Simulation summary

According to r²SCAN on HSE06 geometries, the Ge_Zr-Mg_Zr associate in monoclinic zirconium oxide (charge -1, spin 1/2, about C1 symmetry, nucleus: Zr with 7 O at 2.01 to 2.33 Å, 2.16 Å from the atom with the most spin) (remark: this charge is never the stable one; the isotropic part is numerically unsure by about 3 MHz; the isotropic part lacks core polarization; in a test radical the isotropic part was over 25% off the all-electron value) has an isotropic ⁹¹Zr hyperfine coupling a of 11.4 MHz.